| crystal | symmetry | case | theory | DOS within ~0.2 eV of E<sub>F</sub> [states/eV per atom] | average Fermi velocity [10⁵ m/s] | ΔE vs. the undeformed cell [meV per atom] | direction-averaged in-plane stress σ<sub>ip</sub> (positive for tension) [GPa] |
|---|---|---|---|---|---|---|---|
| La2PtCu | Amm2 | -3.6% biaxial strain in the (100) plane, other dimensions held | r²SCAN | 0.862 | 3.990 | 32.34 | -6.184 |